* SrAgO$_2$ [P4/mmm], N$_{O}$, substituted fraction x = 1/16: MACE-MPA-0 (machine-learned potential) substitutional energy 4.1 eV
* CdZn$_3$O$_4$ [P2$_1$], V$_{O}^{0}$ (site 3 of 4), 32-atom simulation cell, with respect to the elemental phases: r2SCAN E$_{form}$ 3.0 eV
* ScPt$_2$Zn [P4/mmm]: r2SCAN volume per atom 16 Å^3/atom
* Sc$_2$Ga$_3$AlN$_6$ (010) [Cmmm], 6.4 Å thick: r²SCAN+rVV10 E$_{vac}$ − E$_{VBM}$ 3.9 eV
* monoclinic AlNbO$_4$: PBEsol+DMFT largest paramagnetic-state d-shell local moment at long times 0.011 μ_B, largest instantaneous d-shell magnetic moment 1.373 μ_B
* NiAg$_7$Al$_8$ [Pm$\bar{3}$m]: PET-OMat-S (machine-learned potential) (remark: doubtful: the cell is unstable against strain in DFT) second-order elastic constant C$_{11}$ 86.41 GPa, second-order elastic constant C$_{12}$ 97.32 GPa, second-order elastic constant C$_{44}$ 27.79 GPa
* Hg2Zn3Se5 [Imm2], (100) surface, 6.2 Å film: LDA E$_{vac}$ − E$_{VBM}$ 5.8 eV
* Ti$_2$Pd$_2$In (100) [P4/mbm], 3.7 Å thick: r²SCAN+SOC vacuum work function 4.0 eV